Hf4TaNbC6 [C2/m] by r2SCAN meta-GGA => density 12.22 g/cm³, mean distance to the nearest neighbour 2.276 Å, lattice constant a 16.84 Å, lattice constant b 3.236 Å, lattice constant c 5.606 Å, β of the conventional cell 109.4 °
zirconium trisulfide [P2₁/m], ε = +2.25% along [100], all other strain components zero by GFN1-xTB (tight binding) (remark: doubtful: it relaxed to a cell whose proportions differ from the given one's by over 8%) => energy relative to the unstrained cell 2.864 meV/atom, uniaxial stress, positive in tension 2.001 GPa